Simulation summary

GeLaPt in I4$_{1}$md, tetragonal, r2SCAN-relaxed structure | PBEsol + Boltzmann transport with a constant mean free path (remark: the same calculation in r2SCAN missed its lab check) | effective carrier density derived from the magnitude of the averaged Hall coefficient at 295 K 2.99 ×10²² cm⁻³ | Hall mobility per nm of mean free path at 295 K 0.937 cm2/V·s
CaNiGe in P4/nmm, r2SCAN structure | PBEsol + Boltzmann transport with a constant mean free path (remark: the same calculation in r2SCAN missed its lab check; so anisotropic that a polycrystal's value can lie far from the mean) | effective carrier density derived from the magnitude of the averaged Hall coefficient at 295 K 4.43 ×10²² cm⁻³ | Hall mobility per nm of mean free path at 295 K 1.17 cm2/V·s
LaPt$_{2}$B$_{2}$C (lanthanum platinum borocarbide) in I4/mmm, tetragonal, r2SCAN-relaxed structure | r2SCAN + Boltzmann transport with a constant mean free path (remark: this method missed its lab check) | effective carrier density derived from the magnitude of the averaged Hall coefficient at 295 K 2.54 ×10²² cm⁻³ | Hall mobility per nm of mean free path at 295 K 1.91 cm2/V·s
AuGeNa in Imm2, orthorhombic, r2SCAN-optimized geometry with lattice parameters a < b < c | LAK + Boltzmann transport with a constant mean free path (remark: the same calculation in r2SCAN missed its lab check; so anisotropic that a polycrystal's value can lie far from the mean) | effective carrier density derived from the magnitude of the averaged Hall coefficient at 295 K 2.05 ×10²² cm⁻³ | Hall mobility per nm of mean free path at 295 K 1.59 cm2/V·s
LaZn$_{5}$ in P6/mmm, hexagonal, r2SCAN-relaxed structure | r2SCAN + Boltzmann transport with a constant mean free path (remark: this method missed its lab check) | effective carrier density derived from the magnitude of the averaged Hall coefficient at 295 K 2.40 ×10²² cm⁻³ | Hall mobility per nm of mean free path at 295 K 1.52 cm2/V·s
Pb$_{2}$Pd in I4/mcm, tetragonal, r2SCAN-relaxed structure | r2SCAN + Boltzmann transport with a constant mean free path (remark: this method missed its lab check; the bands' parts of the mean Hall coefficient nearly cancel, so unequal scattering could change even its sign) | effective carrier density derived from the magnitude of the averaged Hall coefficient at 295 K 4.54 ×10²² cm⁻³ | Hall mobility per nm of mean free path at 295 K 1.12 cm2/V·s
B$_{2}$C$_{2}$La in P4/mbm, tetragonal, r2SCAN-relaxed structure | r2SCAN with spin–orbit coupling + Boltzmann transport with a constant mean free path (remark: the same calculation in r2SCAN missed its lab check) | effective carrier density derived from the magnitude of the averaged Hall coefficient at 295 K 2.02 ×10²² cm⁻³ | Hall mobility per nm of mean free path at 295 K 1.79 cm2/V·s
AuNaSn in Pnma, orthorhombic, structure optimized with r2SCAN, axes chosen so that c > a > b | PBEsol + Boltzmann transport with a constant mean free path (remark: the same calculation in r2SCAN missed its lab check) | effective carrier density derived from the magnitude of the averaged Hall coefficient at 295 K 2.34 ×10²² cm⁻³ | Hall mobility per nm of mean free path at 295 K 1.09 cm2/V·s
Rh$_{2}$Sb in Pnma, orthorhombic, structure optimized with r2SCAN, axes chosen so that c > a > b | r2SCAN + Boltzmann transport with a constant mean free path (remark: this method missed its lab check) | effective carrier density derived from the magnitude of the averaged Hall coefficient at 295 K 1.46 ×10²² cm⁻³ | Hall mobility per nm of mean free path at 295 K 1.98 cm2/V·s
Pb$_{2}$Y in Cmcm, orthorhombic, relaxed using the r2SCAN functional, c the shortest axis and b the longest | LAK + Boltzmann transport with a constant mean free path (remark: the same calculation in r2SCAN missed its lab check) | effective carrier density derived from the magnitude of the averaged Hall coefficient at 295 K 20.9 ×10²² cm⁻³ | Hall mobility per nm of mean free path at 295 K 0.193 cm2/V·s
Ni$_{2}$PSn in Pnma, orthorhombic, r2SCAN-relaxed structure, b < c < a | LAK + Boltzmann transport with a constant mean free path (remark: the same calculation in r2SCAN missed its lab check; so anisotropic that a polycrystal's value can lie far from the mean) | effective carrier density derived from the magnitude of the averaged Hall coefficient at 295 K 4.05 ×10²² cm⁻³ | Hall mobility per nm of mean free path at 295 K 0.990 cm2/V·s
NbPtSi in Pnma, orthorhombic, structure optimized with r2SCAN, axes chosen so that c > a > b | r2SCAN + Boltzmann transport with a constant mean free path (remark: this method missed its lab check; the bands' parts of the mean Hall coefficient nearly cancel, so unequal scattering could change even its sign) | effective carrier density derived from the magnitude of the averaged Hall coefficient at 295 K 1.92 ×10²² cm⁻³ | Hall mobility per nm of mean free path at 295 K 1.64 cm2/V·s
InLi$_{2}$ in Cmcm, orthorhombic, relaxed using the r2SCAN functional, c the shortest axis and b the longest | r2SCAN with spin–orbit coupling + Boltzmann transport with a constant mean free path (remark: the same calculation in r2SCAN missed its lab check) | effective carrier density derived from the magnitude of the averaged Hall coefficient at 295 K 2.56 ×10²² cm⁻³ | Hall mobility per nm of mean free path at 295 K 1.50 cm2/V·s
orthorhombic Ni$_{3}$Sn$_{2}$, structure optimized with r2SCAN, axes chosen so that c > a > b | r2SCAN + Boltzmann transport with a constant mean free path (remark: this method missed its lab check; the bands' parts of the mean Hall coefficient nearly cancel, so unequal scattering could change even its sign) | effective carrier density derived from the magnitude of the averaged Hall coefficient at 295 K 4.69 ×10²² cm⁻³ | Hall mobility per nm of mean free path at 295 K 0.925 cm2/V·s
Ge$_{2}$NiSr in Cmcm, orthorhombic, relaxed using the r2SCAN functional, c the shortest axis and b the longest | PBEsol + Boltzmann transport with a constant mean free path (remark: the same calculation in r2SCAN missed its lab check; so anisotropic that a polycrystal's value can lie far from the mean) | effective carrier density derived from the magnitude of the averaged Hall coefficient at 295 K 5.13 ×10²² cm⁻³ | Hall mobility per nm of mean free path at 295 K 0.910 cm2/V·s
D8m pentatungsten trisilicide, r2SCAN-relaxed structure | r2SCAN + Boltzmann transport with a constant mean free path (remark: this method missed its lab check) | effective carrier density derived from the magnitude of the averaged Hall coefficient at 295 K 1.86 ×10²² cm⁻³ | Hall mobility per nm of mean free path at 295 K 2.13 cm2/V·s
D022 Al$_{3}$Hf in I4/mmm, tetragonal, r2SCAN-relaxed structure | r2SCAN with spin–orbit coupling + Boltzmann transport with a constant mean free path (remark: the same calculation in r2SCAN missed its lab check) | effective carrier density derived from the magnitude of the averaged Hall coefficient at 295 K 2.61 ×10²² cm⁻³ | Hall mobility per nm of mean free path at 295 K 1.55 cm2/V·s
Zr5Sn3Si in P63/mcm, r2SCAN structure | HSE06 + Boltzmann transport with a constant mean free path (remark: the same calculation in r2SCAN missed its lab check; so anisotropic that a polycrystal's value can lie far from the mean) | effective carrier density derived from the magnitude of the averaged Hall coefficient at 295 K 4.17 ×10²² cm⁻³ | Hall mobility per nm of mean free path at 295 K 0.636 cm2/V·s
Sr3Rh8B6 in Fmmm, r2SCAN structure, axes a < b < c | LAK + Boltzmann transport with a constant mean free path (remark: the same calculation in r2SCAN missed its lab check) | effective carrier density derived from the magnitude of the averaged Hall coefficient at 295 K 1.48 ×10²² cm⁻³ | Hall mobility per nm of mean free path at 295 K 1.84 cm2/V·s
Bi$_{3}$Sr$_{4}$ in I-43d, cubic, r2SCAN-relaxed structure | r2SCAN + Boltzmann transport with a constant mean free path (remark: this method missed its lab check; without dispersion, so weakly bound layers or chains may lie too far apart) | effective carrier density derived from the magnitude of the averaged Hall coefficient at 295 K 0.384 ×10²² cm⁻³ | Hall mobility per nm of mean free path at 295 K 3.98 cm2/V·s
CaPbPd in Pnma, orthorhombic, structure optimized with r2SCAN, axes chosen so that c > a > b | r2SCAN + Boltzmann transport with a constant mean free path (remark: this method missed its lab check; the bands' parts of the mean Hall coefficient nearly cancel, so unequal scattering could change even its sign) | effective carrier density derived from the magnitude of the averaged Hall coefficient at 295 K 3.02 ×10²² cm⁻³ | Hall mobility per nm of mean free path at 295 K 1.02 cm2/V·s
RuSc$_{2}$Si$_{2}$ in C2/m, monoclinic, r2SCAN-relaxed structure, b < c < a | r2SCAN + Boltzmann transport with a constant mean free path (remark: this method missed its lab check; the bands' parts of the mean Hall coefficient nearly cancel, so unequal scattering could change even its sign; so anisotropic that a polycrystal's value can lie far from the mean) | effective carrier density derived from the magnitude of the averaged Hall coefficient at 295 K 3.79 ×10²² cm⁻³ | Hall mobility per nm of mean free path at 295 K 0.562 cm2/V·s
As$_{2}$Cu$_{2}$Sr in I4/mmm, tetragonal, r2SCAN-relaxed structure | PBEsol + Boltzmann transport with a constant mean free path (remark: the same calculation in r2SCAN missed its lab check) | effective carrier density derived from the magnitude of the averaged Hall coefficient at 295 K 3.15 ×10²² cm⁻³ | Hall mobility per nm of mean free path at 295 K 1.20 cm2/V·s
CaNi2Ge2 in I4/mmm, r2SCAN structure | PBEsol + Boltzmann transport with a constant mean free path (remark: the same calculation in r2SCAN missed its lab check) | effective carrier density derived from the magnitude of the averaged Hall coefficient at 295 K 13.8 ×10²² cm⁻³ | Hall mobility per nm of mean free path at 295 K 0.466 cm2/V·s
CaRhSn2 in Cmcm, r2SCAN structure, axes a < c < b | r2SCAN + Boltzmann transport with a constant mean free path (remark: this method missed its lab check) | effective carrier density derived from the magnitude of the averaged Hall coefficient at 295 K 2.44 ×10²² cm⁻³ | Hall mobility per nm of mean free path at 295 K 1.35 cm2/V·s
LaPdIn2 in Cmcm, r2SCAN structure, axes a < c < b | LAK + Boltzmann transport with a constant mean free path (remark: the same calculation in r2SCAN missed its lab check) | effective carrier density derived from the magnitude of the averaged Hall coefficient at 295 K 3.51 ×10²² cm⁻³ | Hall mobility per nm of mean free path at 295 K 0.998 cm2/V·s
As$_{2}$Pd$_{2}$Sr in I4/mmm, tetragonal, r2SCAN-relaxed structure | PBEsol + Boltzmann transport with a constant mean free path (remark: the same calculation in r2SCAN missed its lab check) | effective carrier density derived from the magnitude of the averaged Hall coefficient at 295 K 18.4 ×10²² cm⁻³ | Hall mobility per nm of mean free path at 295 K 0.230 cm2/V·s
PbPd$_{3}$ in Pm-3m, cubic, r2SCAN-relaxed structure | r2SCAN + Boltzmann transport with a constant mean free path (remark: this method missed its lab check) | effective carrier density derived from the magnitude of the averaged Hall coefficient at 295 K 0.102 ×10²² cm⁻³ | Hall mobility per nm of mean free path at 295 K 9.84 cm2/V·s
As$_{4}$BaCu$_{8}$ in I4/m, tetragonal, r2SCAN-relaxed structure | r2SCAN + Boltzmann transport with a constant mean free path (remark: this method missed its lab check; so anisotropic that a polycrystal's value can lie far from the mean) | effective carrier density derived from the magnitude of the averaged Hall coefficient at 295 K 1.62 ×10²² cm⁻³ | Hall mobility per nm of mean free path at 295 K 1.70 cm2/V·s
LuOs2Si2 in I4/mmm, r2SCAN structure | r2SCAN + Boltzmann transport with a constant mean free path (remark: this method missed its lab check) | effective carrier density derived from the magnitude of the averaged Hall coefficient at 295 K 3.14 ×10²² cm⁻³ | Hall mobility per nm of mean free path at 295 K 1.67 cm2/V·s
zirconium thallium carbide MAX phase, r2SCAN-relaxed structure | LAK + Boltzmann transport with a constant mean free path (remark: the same calculation in r2SCAN missed its lab check; so anisotropic that a polycrystal's value can lie far from the mean) | effective carrier density derived from the magnitude of the averaged Hall coefficient at 295 K 0.603 ×10²² cm⁻³ | Hall mobility per nm of mean free path at 295 K 4.75 cm2/V·s
La2AuP2O in C2/m, r2SCAN structure, axes b < c < a | r2SCAN + Boltzmann transport with a constant mean free path (remark: this method missed its lab check; its Fermi surface is small, so slight doping could change this greatly; it has a gap, or nearly one, in some functional, so may be no metal; the bands' parts of the mean Hall coefficient nearly cancel, so unequal scattering could change even its sign; so anisotropic that a polycrystal's value can lie far from the mean) | effective carrier density derived from the magnitude of the averaged Hall coefficient at 295 K 0.0206 ×10²² cm⁻³ | Hall mobility per nm of mean free path at 295 K 4.97 cm2/V·s